[DFT-r2SCAN] Ag-Zn-Ga compound AgZnGa (space group No. 107), point defect Cd_Zn, 1 in every 9 substituted: energy of substitution = 0.17 eV
[DFT-PBEsol] Cu2ZnSnS4 (space group Pmn21), I substituting for S (site 3 of 3), 1 in 16: energy of substitution = 1.08 eV
[HISS] Ti3Sb (titanium antimonide) (space group No. 140), (101) surface plane, 9.3 Å thick: calculated electronic band gap = 0.00 eV [observed: bulk Ti3Sb (A15, Pm-3n): band gap 0 eV (a metal, no gap)]
[DFT-HSE06] Hf3Zr2C5 (space group I4/mmm), (110) surface, 6.9 Å film: density of states N(E) averaged over approximately E_F ± 0.2 eV = 0.102 states/eV per atom
[DFT-PBEsol] Pd-Cu compound Pd2Cu3 (space group No. 12), point defect Li_Pd, 1 in every 12 substituted: energy of substitution = -0.29 eV
[DFT-HSE06] Ir-Ni-Zn compound IrNi5Zn4 (space group No. 123), (101) surface plane, 10.4 Å thick: work function Φ = 4.20 eV
[DFT-PBEsol] Sc-Pt-Ga compound Sc2Pt2Ga, thin film exposing the (100) face, thickness ≈ 8 Å, indices referred to the ordered cell: a-axis length = 5.451 angstrom, lattice parameter b = 7.688 angstrom, mean distance to the closest neighbouring atom = 2.605 angstrom, vertical distance between the top and bottom atoms = 6.700 angstrom
[DFT-r2SCAN] WN2 (tungsten dinitride) (space group No. 181): a-axis length = 5.808 angstrom, c-axis length = 6.393 angstrom, ρ = 5.652 g cm⁻³, mean distance to the closest neighbouring atom = 1.843 angstrom, closest atom–atom distance = 1.843 angstrom [observed: WN2 (hexagonal): density 7700 kg/m³]
[r²SCANh+SOC] Pt1 S2 Se2 Ti1 (space group No. 6), point defect Te_Se (next to 1 Pt and 2 Ti), 1 in every 8 substituted: calculated maximum bandgap in the neighbourhood of the Fermi energy = 0.792 eV, calculated electronic gap between occupied and empty levels = 0.792 eV
[HSE06+D3(BJ)] Zr3Te2 (space group I4/mmm), neutral Zr vacancy (13-fold site), 25-atom cell: density of states N(E) averaged over approximately E_F ± 0.4 eV = 0.494 states/eV per atom
[DFT-HSE06] Pt2Ge (space group I4/mmm), neutral O interstitial, 24-atom cell, Ge-rich (remark: doubtful: it includes the strain energy of another functional's geometry): E_f = 1.19 eV
[PET-OMat-S (machine-learned potential)] Zn3CdSTe3 (space group R3m): polycrystalline shear modulus in the Voigt-Reuss-Hill approximation = 19.93 GPa, Hill-averaged Young's modulus = 52.08 GPa, highest zone-center phonon frequency of the computed cell = 238.0 1/cm, ΔH_mix relative to Cd4STe3 (P-43m) and Zn4STe3 (P-43m) = 9.258 meV per atom, polycrystalline Poisson's ratio ν (Hill average) = 0.307, longitudinal wave velocity of the polycrystalline aggregate = 3.691 km/s
[DFT-PBEsol] Ir4CoAl5 (space group P4/mmm): lowest zone-center optical phonon frequency (negative if imaginary) = 66.16 1/cm
[DFT (LDA)] C4 Si3 Ti1 (space group No. 156): calculated maximum bandgap in the neighbourhood of the Fermi energy = 0.789 eV, calculated electronic gap between occupied and empty levels = 0.789 eV
[DFT-PBEsol] WMoAl2N4 (tungsten molybdenum aluminum nitride) (space group No. 156), point defect B_N (next to 4 Al), 1 in every 16 substituted (remark: doubtful: the cell isn't fully relaxed): energy of substitution = 6.94 eV
[DFT-r2SCAN] Pd-In compound PdIn (space group No. 12), neutral point defect Pd_In (next to 5 In and 6 Pd), In-rich environment, 30 atoms per supercell: E_f = 2.10 eV
[DFT-r2SCAN] Pb2CdS3 (space group Immm), (001) surface, 18.2 Å film: mean distance to the closest neighbouring atom = 2.777 angstrom, film thickness measured between the outermost atomic centers = 16.22 angstrom, closest atom–atom distance = 2.583 angstrom
[r²SCAN+rVV10] Mo3 S4 Se4 W1 (space group No. 44): a-axis length = 3.239 angstrom, lattice parameter b = 25.78 angstrom, c-axis length = 5.601 angstrom
[vdW-DF3-opt2] TiRhCu (space group I4mm) (remark: doubtful: it includes the strain energy of another functional's geometry): E_f = -0.50 eV atom⁻¹
[DFT-HSE06] Ir2Zn2B (iridium zinc boride) (space group No. 127), (100) surface plane, 8.5 Å thick: work function Φ = 4.18 eV
[HSEsol] HfTiTe4 (hafnium titanium telluride) (space group No. 10): density of states N(E) averaged over approximately E_F ± 0.4 eV = 0.254 states/eV per atom
[DFT-HSE06] La-Rh-Sn compound LaRh4Sn6 (space group No. 121), (001) surface plane, 4.8 Å thick: calculated electronic band gap = 0.00 eV
[DFT-r2SCAN] CdHgZnSe3 (cadmium mercury zinc selenide) (space group No. 8): harmonic average of the effective mass of holes over crystal directions = 0.161 m₀
[DFT-r2SCAN] VMo4 (space group R-3m), Zr substituting for V, 1 in 7 (remark: doubtful): energy of substitution = 0.59 eV